First-principles data

| compound | symmetry | method | result | measured |
|---|---|---|---|---|
| calcium ruthenium boride CaRu3B2 | #191 | GGA-PBEsol | crystallographic density Dx 7.83 g/cm3; electronic density of states at the Fermi level N(EF) 1.00 per eV per atom | - |
| Li2PdO3 | C2/m | r²SCAN | crystallographic density Dx 5.18 g/cm3; decomposition energy ΔEd (compound minus competing phases) -82 meV atom⁻¹; E_coh per atom 4.07 eV atom⁻¹ | - |
| intermetallic Mg3Zr | #217 | r²SCAN | crystallographic density Dx 3.01 g/cm3; decomposition energy ΔEd (compound minus competing phases) 77 meV atom⁻¹; E_coh per atom 2.64 eV atom⁻¹; electronic density of states at the Fermi level N(EF) 0.85 per eV per atom | - |
| zircon-type scandium orthovanadate | #141 | r2SCAN+rVV10 | crystallographic density Dx 3.81 g/cm3; decomposition energy ΔEd (compound minus competing phases) -81 meV atom⁻¹; E_coh per atom 6.61 eV atom⁻¹ | density = 3600 kg/m³ |
| LiMoO2(PO4) | #70 | r²SCAN | crystallographic density Dx 2.99 g/cm3; E_coh per atom 5.30 eV atom⁻¹ | - |
| ZrGe2N4 | #164 | r2SCAN+rVV10 | crystallographic density Dx 5.79 g/cm3; decomposition energy ΔEd (compound minus competing phases) 97 meV atom⁻¹; E_coh per atom 5.43 eV atom⁻¹ | - |
| rhodium gallium germanide Rh3Ga3Ge4 | #229 | r²SCAN | crystallographic density Dx 8.22 g/cm3; decomposition energy ΔEd (compound minus competing phases) -10 meV atom⁻¹; E_coh per atom 4.48 eV atom⁻¹; electronic density of states at the Fermi level N(EF) 0.24 per eV per atom | - |
| lanthanum yttrium sulfide LaYS2 | #166 | r²SCAN | crystallographic density Dx 5.22 g/cm3; decomposition energy ΔEd (compound minus competing phases) -2 meV atom⁻¹; E_coh per atom 5.84 eV atom⁻¹; electronic density of states at the Fermi level N(EF) 0.48 per eV per atom | - |
| calcium titanium sulfide Ca2TiS4 | #65 | r²SCAN | crystallographic density Dx 2.53 g/cm3 | - |
| cesium beryllium fluoride CsBe2F5 | #213 | r²SCAN | crystallographic density Dx 3.32 g/cm3; decomposition energy ΔEd (compound minus competing phases) -16 meV atom⁻¹; E_coh per atom 5.03 eV atom⁻¹ | - |
| Tm3Cu4Sn4 | C2/m | r²SCAN | crystallographic density Dx 9.35 g/cm3; decomposition energy ΔEd (compound minus competing phases) 22 meV atom⁻¹; electronic density of states at the Fermi level N(EF) 0.22 per eV per atom | - |
| calcium nickel germanide CaNi2Ge2 | #139 | r²SCAN | crystallographic density Dx 6.15 g/cm3; decomposition energy ΔEd (compound minus competing phases) -43 meV atom⁻¹; E_coh per atom 4.39 eV atom⁻¹; electronic density of states at the Fermi level N(EF) 0.58 per eV per atom | - |
| lithium barium neptunium oxide LiBa2NpO6 | #225 | r2SCAN+rVV10 | crystallographic density Dx 7.08 g/cm3; decomposition energy ΔEd (compound minus competing phases) -31 meV atom⁻¹; E_coh per atom 5.80 eV atom⁻¹ | - |
| WOsSi3 | I4mm | r²SCAN | crystallographic density Dx 11.48 g/cm3; decomposition energy ΔEd (compound minus competing phases) 217 meV atom⁻¹; E_coh per atom 6.17 eV atom⁻¹; electronic density of states at the Fermi level N(EF) 0.25 per eV per atom | - |
| chalcopyrite CuBTe2 | - | r2SCAN+rVV10 | crystallographic density Dx 6.40 g/cm3; decomposition energy ΔEd (compound minus competing phases) 138 meV atom⁻¹; E_coh per atom 3.76 eV atom⁻¹ | - |
| RbCl | Pm-3m | r2SCAN+rVV10 | crystallographic density Dx 3.42 g/cm3; decomposition energy ΔEd (compound minus competing phases) -357 meV atom⁻¹; E_coh per atom 3.35 eV atom⁻¹ | RbCl (Fm-3m): cohesive energy = 3.35 eV per atom (from formation heats); RbCl (halite type, Fm-3m): density = 2.8 g/cm³ |